Ta2Nb3Te4 (space group Cm) was studied in HSE06, where its formation enthalpy equals -0.41 eV per atom. Within PBEsol, MoNi2Si2 (space group No. 127) is found to have a formation enthalpy of -0.52 eV per atom. Ca4Ga2Al (space group No. 166) was studied in LDA (remark: doubtful: it includes the strain energy of another functional's geometry), where its formation enthalpy equals -0.31 eV per atom. ScPdSi (space group P-6m2) was studied in PBEsol, where its formation enthalpy equals -1.00 eV per atom. B3P2As (space group No. 156) was studied in SCAN+rVV10 (remark: doubtful: it includes the strain energy of another functional's geometry), where its formation enthalpy equals -0.36 eV per atom. BaCu2Si (space group No. 59) was studied in rev-vdW-DF2, where its formation enthalpy equals -0.25 eV per atom. Within MACE-MPA-0 (machine-learned potential), Ni3AuSn6 (space group R-3m) is found to have a formation enthalpy of -0.20 eV per atom. Within HSE06, ZrRuNiIn (space group No. 216) (remark: doubtful: it includes the strain energy of another functional's geometry) is found to have a formation enthalpy of -0.46 eV per atom. Within WC, AgSn2Bi (space group No. 11) (remark: doubtful: it includes the strain energy of another functional's geometry) is found to have a formation enthalpy of 0.02 eV per atom. Mg2ZnAl3Sb3Te3 (space group No. 8) was studied in r²SCAN, where its formation enthalpy equals -0.55 eV per atom. Within vdW-DF3-opt2, ordered Ca5N2Se0.5S1.5 (space group No. 1) is found to have a formation enthalpy of -1.52 eV per atom. PbSiGe3O9 (space group No. 188) was studied in MACE-MPA-0 (machine-learned potential), where its formation enthalpy equals -1.93 eV per atom. Within PET-OMat-S (machine-learned potential), Hf2MnRh (space group P4/mmm) is found to have a formation enthalpy of -0.61 eV per atom. Within LDA, ScAlTaNbO8 (space group No. 8) (remark: doubtful: it includes the strain energy of another functional's geometry) is found to have a formation enthalpy of -3.35 eV per atom. ordered Mg0.4Zn0.6S0.6Te0.4 (space group No. 160) was studied in MS1 (remark: doubtful: it includes the strain energy of another functional's geometry), where its formation enthalpy equals -0.90 eV per atom. Within BEEF-vdW, TaV2SnS8 (space group No. 10) is found to have a formation enthalpy of -0.77 eV per atom. Within r²SCAN, Co4CuPt3Ni6 (space group No. 1) is found to have a formation enthalpy of -0.05 eV per atom. MgSc3In2 (space group No. 164) was studied in PBEsol, where its formation enthalpy equals -0.39 eV per atom. Within HSE06, ZrWN2 (space group P-6) (remark: doubtful: it includes the strain energy of another functional's geometry) is found to have a formation enthalpy of -1.07 eV per atom. Within BLYP, Sc3Mn2IrGe3 (space group Amm2) (remark: doubtful: it includes the strain energy of another functional's geometry) is found to have a formation enthalpy of -0.62 eV per atom. ordered Cs0.75Rb0.25CO (space group No. 38) was studied in vdW-DF-C09 (remark: doubtful: it includes the strain energy of another functional's geometry), where its formation enthalpy equals -0.98 eV per atom. Within PET-OMAD-S (machine-learned potential), ordered WGe0.5Si1.5 (space group No. 11) is found to have a formation enthalpy of -0.33 eV per atom. Within MACE-MPA-0 (machine-learned potential), Cr8Ru (space group No. 139) is found to have a formation enthalpy of 0.07 eV per atom. Within r²SCAN, HfNbAg2Ge4 (space group Imma) is found to have a formation enthalpy of -0.22 eV per atom. Within HSE06, RhCoNiAl3 (space group No. 156) (remark: doubtful) is found to have a formation enthalpy of -0.90 eV per atom. Sr3Y2Pt4 (space group C2/m) was studied in PBEsol, where its formation enthalpy equals -0.75 eV per atom. Ir2AuZn3 (space group P4/mmm) was studied in r²SCAN+SOC (remark: doubtful: it includes the strain energy of another functional's geometry), where its formation enthalpy equals -0.21 eV per atom. ordered Ba0.5Ca0.5Al2Se2Te2 (space group No. 21) was studied in LDA (remark: doubtful: it includes the strain energy of another functional's geometry), where its formation enthalpy equals -1.00 eV per atom. Mo10B4AsP (space group No. 97) was studied in PBEsol, where its formation enthalpy equals -0.41 eV per atom. VMnAl2 (space group No. 216) was studied in r²SCAN, where its formation enthalpy equals -0.21 eV per atom. La8As5P (space group I-4) was studied in MACE-MPA-0 (machine-learned potential), where its formation enthalpy equals -1.35 eV per atom. CsSrBi (space group P4/nmm) was studied in MACE-MPA-0+D3(BJ) (machine-learned potential), where its formation enthalpy equals -0.70 eV per atom.